With r²SCAN, we obtain for cubic Ga1 Ir2 Sc1 (Fm-3m) a permittivity at 633 nm (ε1) of 5.6 and a permittivity at 633 nm (ε2) of 29.

With r²SCAN shifted to the HSE06 gap, we obtain for Ag2Cr2TiS6 (P-31m) a refractive index at long wavelengths of 3.25, an electronic permittivity of 10.6, a refractive index at 589 nm of 4.09, a birefringence at long wavelengths of 0.099, a birefringence at 589 nm of 0.855 and an onset of direct absorption at 1 per μm of 1.77 eV.

With r²SCAN, we obtain for V5CrFe4 (P4/mmm) an elastic constant (C11) of 247 GPa, an elastic constant (C12) of 41.0 GPa, an elastic constant (C13) of 36.8 GPa, an elastic constant (C33) of 257 GPa, an elastic constant (C44) of 94.8 GPa and an elastic constant (C66) of 92.4 GPa.

With r²SCAN+U, we obtain for MgMnTi2O6 (R3) an elastic constant (C11) of 333 GPa, an elastic constant (C12) of 152 GPa, an elastic constant (C13) of 96.7 GPa, an elastic constant (C33) of 260 GPa, an elastic constant (C44) of 71.0 GPa and an elastic constant (C14) of 14.4 GPa.